First-principles data

crystal; symmetry; method; remark; energy of mixing ΔE_mix (reference states: Ca₄NiS₆ and Sr₄NiS₆, both in space group R-3c) [meV/atom]
Sr₇CaNi₂S₁₂; R32, no. 155; optPBE-vdW; doubtful: it includes the strain energy of another functional's geometry; -10.40